Simulation summary

| Crystal | Symmetry | Case | Functional | Volume [Å³ per atom] |
|---|---|---|---|---|
| Ti3CoPt2Si3 | P3m1 | +1% biaxial strain in the (0001) plane | r2SCAN | 16.5 |